DFT results

Compound & Symmetry & Theory & Result \\
\hline
Y5Zr & #38 & DFT (r2SCAN) & ρλ product along the least favorable axis 31.0 ×10⁻¹⁶ Ω m²; current spin polarization -3 % \\
La4Sn & #74 & DFT (r2SCAN) & color coordinate L* 83; CIE a* 0.00; color parameter b* 3; CIE 1976 a,b chroma 3 \\
Fe3Pu(BO3)4 & #5 & r²SCAN+U & absolute value of the spin moment μS at the Fe site (SOC included) 4.01 μ_B; absolute value of the spin moment μS at the Pu site (SOC included) 4.26 μ_B \\
Hf2RhCu & #123 & DFT (r2SCAN) & unscreened Drude plasma energy 5.14 eV; minimum unscreened plasma energy over polarizations 4.67 eV; lowest plasmon energy ħω_pl 13.07 eV; localized surface plasmon resonance quality factor −ε1/ε2 at 633 nm 0.46; solar absorptance of an opaque sample 40 %; visible transmittance T_vis at a film thickness of 10 nm 37 % \\
SrTaAsO6 & #149 & DFT (r2SCAN) & absolute value of the nuclear quadrupole coupling constant of tantalum 1386 MHz; highest Ta NQR frequency 297 MHz; Vzz at the As nucleus -0.86 ×10²¹ V/m²; EFG asymmetry (As) 0.00; absolute value of the nuclear quadrupole coupling constant of arsenic 6.49 MHz; highest As NQR frequency 3.25 MHz \\
YTa(PO4)2(SO4) & #9 & DFT (r2SCAN) & mean Bader basin volume V_Bader of Y 12.8 Å³; mean Bader basin volume V_Bader of Ta 9.2 Å³; mean Bader basin volume V_Bader of P 2.8 Å³; mean Bader basin volume V_Bader of S 3.4 Å³; mean Bader basin volume V_Bader of O 16.9 Å³ \\
Mg2InBi & P21/m & r²SCAN+rVV10 & mean Bader basin volume V_Bader of Mg 8.3 Å³; mean Bader basin volume V_Bader of In 35.8 Å³; mean Bader basin volume V_Bader of Bi 48.7 Å³ \\
LaScIrO6 & #163 & DFT (r2SCAN) & formation energy per atom -2.45 eV/atom \\
RbPaI2Br8 & #2 & r²SCAN+rVV10 & Rb 4p electron count per atom (filled states) 6.0; occupied Rb 4p band centre relative to the VBM -9.85 eV; Pa 6d electron count per atom (filled states) 2.6; Pa 5f electron count per atom (filled states) 1.6; occupied Pa 5f band centre relative to the VBM -1.57 eV; I 5p electron count per atom (filled states) 4.9 \\
ZnCo(HPO3)2·5H2O & #2 & r²SCAN+U & ratio of bulk modulus to shear modulus 2.48; compressional wave velocity 4.27 km/s; speed of sound (transverse waves) 2.19 km/s; mean sound velocity vm 2.45 km/s; θD 340 K; minimum lattice contribution to the thermal conductivity 1.0 W/(m K) \\
Ba2InO3Cl & #129 & r²SCAN+SOC & SOC-induced valence-band spin splitting 0.00 meV; valence-band linear Rashba/Dresselhaus spin-splitting coefficient 0.00 eV Å; spin splitting of the conduction band 0.00 meV; SOC-induced spin-splitting parameter α (conduction band) 0.00 eV Å \\
Hf3Ru4Sb & #166 & DFT (r2SCAN) & 400–700 nm absorption cross section per volume of a sphere in water in the small-particle limit 7.8 μm²/μm³; 700–1350 nm absorption cross section per volume of a sphere in water in the small-particle limit 1.7 μm²/μm³ \\
Ta2NbGa & #123 & DFT (r2SCAN) & ε′(633 nm) 0.57; ε2 at 633 nm 32 \\
Sr2PdSn2O8 & #12 & r²SCAN shifted to the HSE06 gap & refractive index at 589 nm nearly normal to the bc plane 1.97; refractive index at 589 nm for light polarized along b 2.07; refractive index at 589 nm at 6° to the c axis 2.15 \\
Mg2Pt2Ga3 & #12 & DFT (r2SCAN) & Pt 5d electron count per atom (filled states) 9.1; occupied Pt 5d band centre relative to EF -4.05 eV; Ga 4s electron count per atom (filled states) 1.2; occupied Ga 4s band centre relative to EF -6.91 eV; Ga 4p electron count per atom (filled states) 2.5; occupied Ga 4p band centre relative to EF -3.89 eV \\
Na3IrBr6 & #14 & r²SCAN+rVV10 & Ir 5d electron count per atom (filled states) 7.6; occupied Ir 5d band centre relative to the VBM -2.16 eV; Br 4p electron count per atom (filled states) 5.5; occupied Br 4p band centre relative to the VBM -2.63 eV \\
LiI·H2O & Pmma & r²SCAN+rVV10 & hole density-of-states effective mass 2.5 m₀; effective DOS Nv (T = 300 K) 1e+20 cm⁻³; energy separation ΔE to the next valence band 0.00 eV \\
C16H22O10Pb2 & #2 & r²SCAN+rVV10 & mean net atomic charge of Pb from Bader analysis 1.48 e; mean net atomic charge of H from Bader analysis 0.10 e; mean net atomic charge of C from Bader analysis 0.46 e; mean net atomic charge of O from Bader analysis -1.26 e \\
Ti4Ta2NbMo2 & P-1 & DFT (r2SCAN) & modulus of rigidity (G) 55.3 GPa; Young modulus 149 GPa; Poisson ratio (ν) 0.35; ρ 9.14 g/cc; B 165 GPa; universal anisotropy factor AU 0.26 \\
YWN3 & #6 & r²SCAN shifted to the HSE06 gap & long-wavelength limit of the optical refractive index n∞ 2.67; optical dielectric constant 7.16; refractive index n (λ = 589 nm) 2.98; static electronic birefringence 0.307; birefringence at a wavelength of 589 nm 0.448; absorption threshold for vertical transitions at α = 1 μm⁻¹ 1.96 eV \\
V3Cu2N & #213 & DFT (r2SCAN) & shortest V–N distance 2.00 Å; shortest Cu–Cu distance 2.37 Å \\
Ti4CoRh3 & #123 & DFT (r2SCAN) & mean imaginary part of the interband dielectric function from 800 to 2500 nm 42 \\
RbNaAsS3 & #12 & hybrid DFT (HSE06) & computed direct band gap 2.57 eV; computed E_gap with SO coupling 2.51 eV \\
CsRbCdCl4 & #107 & r²SCAN+rVV10 & mean Bader basin volume V_Bader of Cs 37.7 Å³; mean Bader basin volume V_Bader of Rb 29.6 Å³; mean Bader basin volume V_Bader of Cd 15.2 Å³; mean Bader basin volume V_Bader of Cl 33.0 Å³ \\
Sc3IrPd2Sn3 & #189 & DFT (r2SCAN) & mean Bader basin volume V_Bader of Sc 11.5 Å³; mean Bader basin volume V_Bader of Ir 23.1 Å³; mean Bader basin volume V_Bader of Pd 24.9 Å³; mean Bader basin volume V_Bader of Sn 22.2 Å³ \\
U2Rh2In & #127 & DFT (r2SCAN) & absolute value of the spin moment μS at the U site (SOC included) 1.71 μ_B \\
Mn3Co & #123 & DFT (r2SCAN) & reflectivity at 450 nm 53 %; reflectivity at 550 nm 49 %; reflectivity at 633 nm 49 %; reflectivity at 650 nm 49 % \\
K4ScNp3Se8 & #166 & r²SCAN+rVV10 & Vzz at the Sc nucleus 0.051 ×10²¹ V/m²; EFG asymmetry (Sc) 0.00; absolute value of the nuclear quadrupole coupling constant of scandium 0.271 MHz; highest Sc NQR frequency 0.058 MHz \\
Sr2MgPt4Si3 & #115 & DFT (r2SCAN) & ε′(633 nm) -7.5; ε2 at 633 nm 11 \\
Fr3MoH8 & #121 & hybrid DFT (HSE06) & size of the largest magnetic moment inside any molybdenum atomic sphere 0.40 μ_B \\
La2CuAl & #11 & DFT (r2SCAN) & mean Bader basin volume V_Bader of La 27.9 Å³; mean Bader basin volume V_Bader of Cu 28.3 Å³; mean Bader basin volume V_Bader of Al 23.8 Å³ \\
KEuPd4 & #216 & DFT (r2SCAN) & mean net atomic charge of K from Bader analysis 0.67 e; mean net atomic charge of Eu from Bader analysis 1.38 e; mean net atomic charge of Pd from Bader analysis -0.51 e \\